DFT results

Formula & System & Theory & Remark & Ga 1s binding energy shift without final-state effects, relative to the Ga average in the defect-free film [eV] & Ga 1s BE shift (initial state only, same atom, defective minus pristine) [eV] \\
\hline
non-crystalline InGaZnO$_{4}$ formed by cooling at 3 kelvin per picosecond & Ga atom (bonded to 4 O; 2.40 Å from the defect) at interstitial H (charge -1; as a hydroxyl; nearest metals Ga at 2.4 Å, Zn at 2.6 Å, Ga at 2.6 Å, In at 2.7 Å and In at 2.9 Å) & DFT (r2SCAN) & not checked against measurements; a learned potential made the glass; metals trap two of the electrons, and in HSE06 such forms are almost never as stable as charge +1; includes a lasting rearrangement of the glass; without the cell's charged background, about 0.2 eV higher per unit of positive charge; with the core hole its sign may differ & 0.02 & 0.01 \\
amorphous In-Ga-Zn-O (In:Ga:Zn = 1:1:4) & Ga atom (bonded to 4 O; 3.86 Å from the defect) at an O vacancy (charge +2; the missing O was bonded to 1 In and 3 Zn; nearest metals Zn at 1.9 Å, Zn at 2.1 Å, In at 2.2 Å, Zn at 2.5 Å and Zn at 3.6 Å) & DFT (r2SCAN) & not checked against measurements; a learned potential made the glass; without the cell's charged background, about 0.2 eV higher per unit of positive charge; with the core hole its sign may differ & 0.15 & 0.08 \\
amorphous indium gallium oxide with an atomic In:Ga ratio of 1:5 & Ga atom (bonded to 4 O; 3.95 Å from the defect) at interstitial H (charge +1; as a hydroxyl; nearest metals In at 2.4 Å, Ga at 2.5 Å, In at 2.6 Å, Ga at 3.0 Å and Ga at 3.4 Å) & DFT (r2SCAN) & not checked against measurements; a learned potential made the glass; without the cell's charged background, about 0.2 eV higher per unit of positive charge; with the core hole its sign may differ & 0.02 & 0.01 \\
amorphous In-Ga-Zn-O (In:Ga:Zn = 1:2:1) & Ga atom (bonded to 4 O; 2.66 Å from the defect) at interstitial H (charge -1; as H on metal; nearest metals Ga at 1.6 Å, Ga at 2.4 Å, Ga at 2.7 Å, Ga at 2.8 Å and Zn at 3.4 Å) & DFT (r2SCAN) & not checked against measurements; a learned potential made the glass; usually not the lowest form at this charge; without the cell's charged background, about 0.2 eV higher per unit of positive charge; with the core hole its sign may differ & 0.07 & -0.25 \\
amorphous Ga2O3 & Ga atom (bonded to 5 O; to 4 O without the defect; 3.88 Å from the defect) at an O vacancy (charge +2; the missing O was bonded to 3 Ga; nearest metals Ga at 2.1 Å, Ga at 2.4 Å, Ga at 3.0 Å, Ga at 3.2 Å and Ga at 3.5 Å) & DFT (r2SCAN) & not checked against measurements; a learned potential made the glass; the structure isn't a minimum in HSE06; includes a lasting rearrangement of the glass; without the cell's charged background, about 0.2 eV higher per unit of positive charge; with the core hole its sign may differ & 0.41 & 0.17 \\
amorphous In-Ga-Zn-O (In:Ga:Zn = 3:1:1) & Ga atom (bonded to 5 O; 2.85 Å from the defect) at interstitial H (charge +1; as a hydroxyl; nearest metals In at 2.6 Å, In at 2.7 Å, In at 2.8 Å, Ga at 2.8 Å and In at 3.0 Å) & DFT (r2SCAN) & not checked against measurements; a learned potential made the glass; without the cell's charged background, about 0.2 eV higher per unit of positive charge; with the core hole its sign may differ & 0.22 & 0.15 \\
amorphous In-Ga-Zn-O (In:Ga:Zn = 1:3:2) & Ga atom (bonded to 4 O; 3.63 Å from the defect) at an O vacancy (charge 0; the missing O was bonded to 1 In, 1 Ga and 2 Zn; nearest metals Ga at 1.4 Å, Zn at 1.4 Å, In at 2.5 Å, Zn at 2.7 Å and Zn at 3.4 Å) & DFT (r2SCAN) & not checked against measurements; a learned potential made the glass; with the core hole its sign may differ & 0.02 & -0.04 \\
amorphous indium gallium oxide with an atomic In:Ga ratio of 1:1 & Ga atom (bonded to 5 O; 3.71 Å from the defect) at an O vacancy holding two H (charge 0; as two H on metals; the missing O was bonded to 1 In and 2 Ga; nearest metals Ga at 1.9 Å, Ga at 2.0 Å, In at 2.2 Å, In at 3.2 Å and Ga at 3.2 Å) & DFT (r2SCAN) & not checked against measurements; a learned potential made the glass; with the core hole its sign may differ & -0.13 & -0.03 \\